First-principles data

According to r2SCAN molecular dynamics, the recoil ejection of I from the surface of hydrogen-terminated silicon (111) surface (one H per topmost atom) after replacing 2.6 hydrogen atoms per square nanometer with iodine (kick along the outward normal to the I atom, which has 1 I-Si bond to the surface and is outermost, 1.15 nm² cell at 0 K, one trajectory after a recoil of 4.287 eV) has an instantaneous restoring force experienced by I at time 20.59 fs of 1.98 eV/Å, an instantaneous restoring force experienced by I at time 44.79 fs of 2.02 eV/Å, an instantaneous restoring force experienced by I at time 73.39 fs of 1.78 eV/Å, an instantaneous restoring force experienced by I at time 108.59 fs of 1.23 eV/Å and an instantaneous restoring force experienced by I at time 159.19 fs of 0.32 eV/Å.